DFT results

With r²SCAN with semicore states, we obtain for an O atom (bonded to 1 In, 1 Ga and 1 Zn at 1.82 to 2.18 Å) in amorphous InGaZnO_x (In/Ga/Zn molar ratio 1/4/1) (quenched sample no. 5, free of defects) (remark: such values missed their lab check; a learned potential made the glass) an electric quadrupole coupling constant C_Q of the O-17 nucleus of 4.15 MHz.
With LAK on r²SCAN geometries, we obtain for an O atom (bonded to 3 In and 1 Zn; 2.53 Å from the defect) at an O vacancy holding one H (charge +1; as H on metal; the missing O was bonded to 4 In; nearest metals In at 2.1 Å, In at 2.3 Å, In at 2.3 Å, In at 2.5 Å and In at 3.1 Å) in amorphous In-Ga-Zn oxide (In:Ga:Zn = 3:1:1) (remark: such values missed their lab check; a learned potential made the glass; the sign means little, as η is near 1) an electric quadrupole coupling constant C_Q of the O-17 nucleus of 1.35 MHz.
With LAK on r²SCAN geometries, we obtain for an O atom (bonded to 1 In and 2 Ga at 1.81 to 2.57 Å) in a-In-Ga-O (cation ratio In:Ga = 1:5) (quenched sample no. 3, free of defects) (remark: such values missed their lab check; a learned potential made the glass; the sign means little, as η is near 1) an electric quadrupole coupling constant C_Q of the O-17 nucleus of 4.48 MHz.
With LAK on r²SCAN geometries, we obtain for an O atom (bonded to 4 In; 2.98 Å from the defect) at an O vacancy (charge 0; the missing O was bonded to 3 In; nearest metals In at 1.9 Å, In at 1.9 Å, In at 2.5 Å, In at 3.0 Å and Ga at 3.4 Å) in amorphous InGaZnO_x (In/Ga/Zn molar ratio 3/2/1) (remark: such values missed their lab check; a learned potential made the glass) an electric quadrupole coupling constant C_Q of the O-17 nucleus of -2.85 MHz.
With LAK on r²SCAN geometries, we obtain for an O atom (bonded to 2 Ga and 1 Zn at 1.84 to 2.03 Å) in a-Ga-Zn-O (cation ratio Ga:Zn = 5:1) (quenched sample no. 8, free of defects) (remark: such values missed their lab check; a learned potential made the glass) an electric quadrupole coupling constant C_Q of the O-17 nucleus of 4.80 MHz.
With HSE06 on r²SCAN geometries, we obtain for an O atom (bonded to 1 In, 1 Ga and 2 Zn; 3.70 Å from the defect) at an O vacancy (charge 0; the missing O was bonded to 1 Ga and 3 Zn; nearest metals Zn at 1.7 Å, Zn at 1.7 Å, Zn at 1.9 Å, Ga at 2.1 Å and Ga at 3.3 Å) in amorphous In-Ga-Zn oxide (In:Ga:Zn = 1:3:6) (remark: such values missed their lab check; a learned potential made the glass) an electric quadrupole coupling constant C_Q of the O-17 nucleus of 3.19 MHz.
With LAK on r²SCAN geometries, we obtain for an O atom (bonded to 4 In; 3.01 Å from the defect) at an O vacancy holding two H (charge 0; as two H on metals; the missing O was bonded to 3 In; nearest metals In at 2.2 Å, In at 2.3 Å, In at 2.4 Å, In at 3.2 Å and In at 3.2 Å) in In2O3 (amorphous) (remark: such values missed their lab check; a learned potential made the glass) an electric quadrupole coupling constant C_Q of the O-17 nucleus of -2.23 MHz.
Calculations on an O atom (bonded to 1 In, 1 Ga and 1 Zn; 3.09 Å from the defect) at an O vacancy holding one H (charge +1; as H on metal; the missing O was bonded to 1 Ga and 3 Zn; nearest metals Zn at 1.8 Å, Zn at 2.0 Å, Zn at 2.3 Å, Ga at 2.9 Å and Zn at 3.4 Å) in amorphous InGaZnO_x (In/Ga/Zn molar ratio 2/1/3) with HSE06 on r²SCAN geometries (remark: such values missed their lab check; a learned potential made the glass) yield an electric quadrupole coupling constant C_Q of the O-17 nucleus of 5.86 MHz.